Calculated properties

Calculations on hcp Ru (10-12)[1-210] symmetric tilt grain boundary containing S (substituting on the most open Ru site, one solute atom per 0.69 nm²) with r2SCAN (remark: this method missed its lab check) yield a solute binding energy relative to a substitutional site in bulk Ru, negative if bound of -0.45 eV.